First-principles data

HISS predicts that interstitial Ir in β-Si3N4 in P63/m (net spin 1 μB at charge +2 and 2 μB at charge +1) (remark: this method missed its lab check) has a transition level above valence band (+2/+1) of 1.96 eV and a transition level below conduction band (+2/+1) of 4.67 eV. HSE06 gives interstitial Ti inside the layer in free-standing monolayer 2H-MoTe2 (remark: the defect holds the carrier little better than the perfect sheet does; such values missed their lab check) a transition level above valence band (-1/-2) of 1.75 eV, a transition level below conduction band (-1/-2) of -0.18 eV and a transition level relative to the vacuum level (-1/-2) of -3.46 eV. G₀W₀@r2SCAN + r2SCAN relaxation energies predicts that a molybdenum substitutional on aluminum (Mo_Al) in cubic ordered Ga0.25Al0.75P in P-43m (an ordered alloy) (remark: less sure for a partly filled d or f shell; not converged with the cell's size; not checked against measurements) has a transition level above valence band (0/-1) of 2.25 eV. HSE06 gives a nitrogen vacancy complexed with a boron substitutional on aluminum (V_N–B_Al) in wurtzite aluminum nitride (in its lowest form at each charge) (remark: not checked against measurements) a transition level above valence band (0/-1) of 4.76 eV, a pressure coefficient of the transition level's height above the valence band (0/-1) of 36 meV/GPa and a pressure coefficient of the transition level's depth below the conduction band (0/-1) of 8 meV/GPa. HSE06 gives Ni on Ba's site in tetragonal BaTiO3 in P4mm (remark: the perfect host is probably unstable at 0 K; less sure for a partly filled d or f shell; the host's gap is unsure; this method missed its lab check) a transition level above valence band (+1/0) of 1.28 eV, a transition level below conduction band (+1/0) of 2.08 eV, a transition level above valence band (0/-1) of 3.06 eV and a transition level below conduction band (0/-1) of 0.31 eV. HSE06 predicts that interstitial As in Dy2O3 in Ia-3 (remark: a lower state may be missing; the host's gap may be too narrow; this method missed its lab check; 4f levels left out) has a transition level above valence band (+3/+1) of 2.86 eV, a transition level below conduction band (+3/+1) of 2.61 eV, a transition level above valence band (+1/-1) of 3.54 eV, a transition level below conduction band (+1/-1) of 1.93 eV, a transition level above valence band (-1/-3) of 4.01 eV and a transition level below conduction band (-1/-3) of 1.46 eV. HSE06 predicts that a bromine substitutional on oxygen (Br_O) in body-centered tetragonal niobium dioxide in I41/a (on the 16f site with 3 Nb neighbours at a mean 2.04 Å) (remark: a lower state may be missing; this method missed its lab check) has a transition level above valence band (+1/0) of 1.05 eV and a transition level below conduction band (+1/0) of 0.46 eV. DD-RSH-CAM predicts that aluminum in an interstitial position (Al_i) in rock-salt magnesium oxide (remark: a lower state may be missing; a charge may not be stable; the host's gap may be too wide; this method missed its lab check) has a transition level above valence band (+3/+2) of 6.03 eV, a transition level below conduction band (+3/+2) of 2.50 eV, a transition level above valence band (+2/+1) of 6.07 eV and a transition level below conduction band (+2/+1) of 2.46 eV. r2SCAN predicts that an arsenic substitutional on hafnium (As_Hf) in monoclinic hafnium oxide in P21/c (net spin 1 μB at charge -2 and 0 μB at charge -3) (remark: one charge is never the lowest (negative U); the same atoms are lower as another defect; this method missed its lab check) has a transition level above valence band (-2/-3) of 4.29 eV and a transition level below conduction band (-2/-3) of 0.30 eV. r2SCAN with HSE06 band edges gives a hafnium substitutional on aluminum (Hf_Al) in monoclinic Al7BN8 in Cm (an ordered alloy, on the 4b site with 4 N neighbours at a mean 1.90 Å) (remark: a lower state may be missing; spin-orbit coupling matters here, and is left out; less sure for a partly filled d or f shell; the host's gap may be too narrow; this method missed its lab check) a transition level above valence band (+1/0) of 3.84 eV, a transition level below conduction band (+1/0) of 1.24 eV, a transition level above valence band (0/-1) of 4.26 eV and a transition level below conduction band (0/-1) of 0.83 eV. DD-r2SCAN gives an yttrium substitutional on silicon (Y_Si) in zinc-blende Si0.5Ge0.5 (an ordered alloy, in its lowest form at each charge) (remark: not checked against measurements) a transition level above valence band (0/-1) of 0.39 eV, a pressure coefficient of the transition level's height above the valence band (0/-1) of -26 meV/GPa and a pressure coefficient of the transition level's depth below the conduction band (0/-1) of 10 meV/GPa. HSE06 on r2SCAN geometries gives an extra Ru atom in amorphous Zr2Al2O7 (mean over cells' lowest sites) (remark: not checked against measurements; a learned potential made the glass) a transition level above valence band (+4/+3) of 1.65 eV, a transition level above valence band (+3/+2) of 2.46 eV, a transition level above valence band (+2/0) of 3.31 eV and a transition level above valence band (0/-1) of 4.58 eV. HSE06 predicts that Se-substitutional N in freestanding ML GaSe (remark: such values missed their lab check) has a transition level above valence band (0/-1) of 1.16 eV, a transition level below conduction band (0/-1) of 1.68 eV and a transition level relative to the vacuum level (0/-1) of -5.15 eV. r2SCAN with HSE06 band edges gives Co on Al's site in α-Al2O3 in R-3c (remark: less sure for a partly filled d or f shell; the host's gap may be too narrow; this method missed its lab check) a transition level above valence band (+1/0) of 1.61 eV, a transition level below conduction band (+1/0) of 6.50 eV, a transition level above valence band (0/-1) of 3.98 eV, a transition level below conduction band (0/-1) of 4.13 eV, a transition level above valence band (-1/-2) of 6.76 eV and a transition level below conduction band (-1/-2) of 1.35 eV. HSE06 predicts that Si on O's site in β-Ga2O3 in C2/m (on the 4i site with 3 Ga neighbours at a mean 1.87 Å) (remark: the host's gap may be too narrow) has a transition level above valence band (+4/+2) of 3.23 eV, a transition level below conduction band (+4/+2) of 1.00 eV, a transition level above valence band (+2/0) of 3.36 eV and a transition level below conduction band (+2/0) of 0.87 eV. DD-RSH-CAM + a hydrogenic model with r2SCAN's band mass gives potassium in an interstitial position (K_i) in zinc-blende indium phosphide in F-43m (remark: a lower state may be missing; this method missed its lab check) a transition level above valence band (+1/0) of 1.45 eV and a transition level below conduction band (+1/0) of 0.00 eV. HSE06 predicts that 1T-ZrS2 (monolayer, free-standing), defect: Al adatom (remark: a shallow level, mostly set by the cell's size; depends on the cell's size; such values missed their lab check) has a transition level above valence band (+1/0) of 1.80 eV, a transition level below conduction band (+1/0) of 0.26 eV and a transition level relative to the vacuum level (+1/0) of -5.31 eV. HSE06 gives substitutional zinc (Zn_Si) in c-silicon (in its lowest form at each charge) a transition level above valence band (-1/-2) of 0.65 eV, a pressure coefficient of the transition level's height above the valence band (-1/-2) of -4 meV/GPa and a pressure coefficient of the transition level's depth below the conduction band (-1/-2) of -14 meV/GPa. Measurements on Si (Fd-3m) find a defect level above the valence band of 0.56 eV (for Zn, acceptor, second of two levels). DD-RSH-CAM gives molybdenum in an interstitial position (Mo_i) in monoclinic arsenic triselenide in P21/c (remark: a lower state may be missing; less sure for a partly filled d or f shell; a charge may not be stable; this method missed its lab check) a transition level above valence band (0/-1) of 1.56 eV, a transition level below conduction band (0/-1) of 0.62 eV, a transition level above valence band (-1/-2) of 1.59 eV and a transition level below conduction band (-1/-2) of 0.60 eV. HSE06 predicts that N on O's site next to a vacancy of O in InGaZnO4 in P2/m (with its cations ordered, on the O site with 2 Ga + 2 Zn neighbours at a mean 2.03 Å and the O site with 3 In + 1 Zn neighbours at a mean 2.12 Å, net spin 0 μB at charge +3 and 1 μB at charge +2) (remark: one charge is never the lowest (negative U); the pair isn't bound at some charges; an unsure charge correction) has a transition level above valence band (+3/+2) of 0.72 eV and a transition level below conduction band (+3/+2) of 2.30 eV. DD-RSH-CAM + a hydrogenic model with r2SCAN's band mass gives an erbium substitutional on tungsten (Er_W) in 2H-tungsten disulfide in P63/mmc (remark: the carriers may be the host's own; this method missed its lab check; 4f levels left out) a transition level above valence band (0/-1) of 0.09 eV and a transition level below conduction band (0/-1) of 1.53 eV. G₀W₀@r2SCAN + r2SCAN relaxation energies predicts that a cerium substitutional on lithium (Ce_Li) in rhombohedral lithium niobate in R3c (remark: a charge may not be stable; less sure for a partly filled d or f shell; the host's gap is unsure; a doubtful quasiparticle; not converged with the cell's size; not checked against measurements) has a transition level above valence band (+2/+1) of 4.51 eV. G₀W₀@r2SCAN + r2SCAN relaxation energies predicts that Mo on Al's site in InAl7N8 in Cm (an ordered alloy, on the 4b site with 4 N neighbours at a mean 1.90 Å) (remark: less sure for a partly filled d or f shell; an unsure finite-size correction; the host's gap may be too narrow; not converged with the cell's size; not checked against measurements) has a transition level above valence band (+3/+2) of 1.22 eV. HSE06 gives a potassium substitutional on gallium (K_Ga) in wurtzite gallium nitride in P63mc (net spin 1 μB at charge -1 and 0 μB at charge -2) a transition level above valence band (-1/-2) of 1.58 eV and a transition level below conduction band (-1/-2) of 1.63 eV.